Calculated properties

At the DFT (PBEsol) level, the (010) surface plane of orthorhombic Al6Ni5Ru (Cmmm) (film thickness 12.3 Å) shows an electronic density of states near the Fermi level (within about 0.2 eV) of 0.511 states/eV per atom.
According to PBEsol+SOC, Cd substituting for Ag in KAgF6 (R-3m) (1 in 4) has a total spin moment ms of the cell of 3.001 Bohr magnetons, a maximum local spin moment of 0.358 Bohr magnetons and a magnitude of the largest atomic orbital magnetic moment of 0.038 Bohr magnetons.
According to DFT (LDA), Ti2N2S (Cmc21) has a hole conductivity effective mass (directional harmonic mean) of 1.392 m_0.
According to DFT (PBEsol), the (10-11) surface plane of rhombohedral Co6Nb4Ta3 (R-3m) (film thickness 4.2 Å) has an average nearest-neighbor distance of 2.446 Å, a height difference between the highest and lowest nuclei in the film of 3.436 Å and a minimum atomic pair distance r_min of 2.369 Å.
At the PBEsol+DMFT level, the (110) surface plane of tetragonal AgCoY2 (P4/mmm) (film thickness 9.5 Å) shows a maximum long-time d-shell magnetic moment in the paramagnetic phase of 0.293 Bohr magnetons, a largest instantaneous d-shell magnetic moment of 1.481 Bohr magnetons and a quasi-particle mass in units of the bare band mass of 1.204.
At the hybrid DFT (HSE06) level, orthorhombic HfRh3Ta2Zn6 (Cmm2) shows an electronic density of states near the Fermi level (within about 0.4 eV) of 0.334 states/eV per atom and an energy relative to the composition-weighted average of TaRhZn2 and HfRhZn2 in their P4mm forms of 11.16 meV/atom.
At the r²SCAN+rVV10 level, the (11-20) surface plane of rhombohedral CoFe4Mn2 (R3m) (film thickness 6.1 Å) shows a calculated band gap of 0.00 eV.
According to DFT (LDA), rhombohedral AlGa3N2P2 (R3m) (remark: doubtful: it includes the strain energy of another functional's geometry) has an enthalpy of formation of -0.44 eV atom⁻¹.
At the r²SCAN+D3(BJ)-ATM level, the (100) surface plane of tetragonal AuNa3O2 (P42/mnm) (film thickness 4.8 Å) shows an E_surf of 0.67 J/m².
According to DFT (r2SCAN), tetragonal NiPd2 (I4/mmm) has a total magnetic moment per atom of 0.54 Bohr magnetons per atom.
According to DFT (PBEsol), Zn-site Ga (site 1 of 5) in triclinic MgSeTe5Zn5 (P1) (1/10 substitution) has a substitution energy of 1.02 eV.
At the PET-OMat-S (machine-learned potential) level, Co substituting for Pt in HfRuPtSi2 (I-4m2) (1 in 5) shows a substitution energy of 0.19 eV.
According to DFT (r2SCAN), Cl-site Se in trigonal BaCl6InLi (P312) (5.56% Se doping) has a cell parameter along the c axis of 6.510 Å, an average distance from the dopant site to its 2 nearest neighbors of 3.028 Å and a change in average atomic volume of -0.543 %.
At the HSE06+D3(BJ) level, Hg6SSe5 (C2) shows a calculated largest energy gap near the Fermi level of 1.599 eV and a calculated E_LUMO − E_HOMO of 1.599 eV.
At the DFT (PBEsol) level, Ti-site Cd in C15 Co2Ti (Fd-3m) (1/8 substitution) shows an electronic density of states near the Fermi level (within about 0.4 eV) of 1.398 states/eV per atom.
At the PBEsol+D3 level, the (110) surface plane of tetragonal InMg3Zn2 (P4/mmm) (film thickness 4.6 Å) (remark: doubtful) shows an electronic density of states near the Fermi level (within about 0.2 eV) of 0.543 states/eV per atom.